Simulation summary

crystal	space group	method	remark	formation energy from the elements [eV atom⁻¹]
rhombohedral LiYF2I2	R3m	r2SCAN+rVV10+SOC	doubtful: it includes the strain energy of another functional's geometry	-2.69